Calculated properties

At the HSE06 level, La2NiPdMn2Ge4 (space group C222) shows a computed band gap of 0.00 eV.
At the r2SCAN level, Si3Ge2Sn (space group Imm2) shows a volume per atom of 23.2 Å³ per atom.
According to PET-OMAD-S (machine-learned potential), Al2 As1 Sb1 (space group #166) has a bulk modulus B of 71 GPa.
According to mBJ, Hf2 O7 Sc2 (space group #12) has a computed band gap of 5.67 eV.
At the HSE06+D3(BJ) level, Hf1 Se3 Te1 Zr1 (space group #156) (ε_[1$\bar{1}$00] = -2.25%, uniaxial) (remark: without LO-TO splitting) shows a top zone-centre optical mode of 272 cm⁻¹.
At the PBEsol level, SiGe5 (space group P63mc) shows a second-order elastic constant C$_{44}$ of 40.10 GPa, a ν$_{VRH}$ of 0.224, a Vickers hardness H$_V$ from an empirical formula of 7.356 GPa, a longitudinal wave velocity of the polycrystalline aggregate of 5.304 km s⁻¹, a transverse wave speed c$_T$ in a polycrystalline solid of 3.164 km s⁻¹ and a θ$_D$ from the mean sound velocity of 370.7 K.
At the r2SCAN+SOC level, Bi4 S7 Sn1 (space group #164) (ε_[11$\bar{2}$0] = +2.4%, uniaxial) (remark: doubtful: the gap is so narrow that the bands may be crossed or inverted) shows a computed direct band gap of 0.332 eV.
At the r2SCAN level, Mo2Co3Ni (space group P-6m2) (remark: doubtful; without LO-TO splitting) shows a top zone-centre optical mode of 272 cm⁻¹.
At the r2SCAN level, beta-hafnium molybdate (space group #15) (ε_[100] = -1.5%, uniaxial) shows a total energy per atom referenced to zero strain of 0.908 meV/atom and a σ$_{uniaxial}$ (tensile > 0) of -1.460 GPa.
At the r2SCAN level, Cd1 Li1 Na1 O4 Ti1 (space group #82) (remark: without LO-TO splitting) shows a top zone-centre optical mode of 736 cm⁻¹.
According to r2SCAN+rVV10, Sc2C (space group R-3m) has a volume per atom of 17.6 Å³ per atom.
According to r2SCAN+D3(BJ), elemental nitrogen (N) (space group #2) (external pressure of 2 GPa) (remark: doubtful) has a longest center-to-vertex distance in the N coordination polyhedron of 1.093 Å and a relative change in volume ΔV/V$_0$ of -24.47 %.
At the rSCAN level, TaNbRu3Co3 (space group P4mm) shows an electronic DOS in a window of about ±0.2 eV centered on the Fermi energy of 1.020 states/eV per atom.
At the PET-OMAD-S (machine-learned potential) level, C3 Hf2 N1 V2 (space group #47) shows an isotropic shear modulus μ (Hill approximation) of 175.8 GPa, a Young's modulus E in the Hill approximation of 430.9 GPa, a ν$_{VRH}$ of 0.226, a longitudinal wave velocity of the polycrystalline aggregate of 7.038 km s⁻¹, a transverse wave speed c$_T$ in a polycrystalline solid of 4.189 km s⁻¹ and a θ$_D$ from the mean sound velocity of 629.6 K.
At the PBEsol level, Hf4CN3 (space group Pm-3m) shows a unit-cell parameter a of 4.528 Å, a density ρ of 13.73 g/cm3 and a ⟨d$_{NN}$⟩ of 2.264 Å.
At the PET-OMat-S (machine-learned potential) level, Pt1 V4 (space group #166) shows a formation enthalpy of -0.29 eV atom⁻¹.
At the PET-OMat-S (machine-learned potential) level, B1 Ga1 N1 Sb1 (space group #156) (+1.2% (0001) biaxial strain) shows a total energy per atom referenced to zero strain of 3.224 meV/atom and an average in-plane stress (tensile positive) of 2.717 GPa.
According to HISS, Cu1 Mo1 Pt2 (space group #47) has a computed band gap of 0.00 eV.
At the PBEsol level, Al1 Pt6 Ti1 (space group #123) shows a bulk modulus B of 260 GPa.
According to r2SCAN, Al1 In3 N1 P1 Sb2 (space group #6) has a density ρ of 5.483 g/cm3, a ⟨d$_{NN}$⟩ of 2.343 Å, a unit-cell parameter a of 5.730 Å, a unit-cell parameter b of 4.118 Å, a lattice parameter c of 8.471 Å and a β (conventional cell) of 91.03 °.
According to HISS+SOC, Cu4 Hf1 Zn1 (space group #216) has a bulk modulus B of 137 GPa.
According to r2SCAN, Al3 As2 N1 (space group #119) (external pressure of 8 GPa) has a relative change in volume ΔV/V$_0$ of -6.839 %.
According to PBEsol, ditantalum pentoxide (Ta$_2$O$_5$) (space group #59) (external pressure of 10 GPa) has a computed band gap of 2.17 eV. Experiment gives Ta2O5 (phase not stated) a band gap of 4.0 eV (n-type).
At the PBEsol level, K3 Sc3 Se1 Te5 (space group #8) shows a computed band gap of 0.74 eV.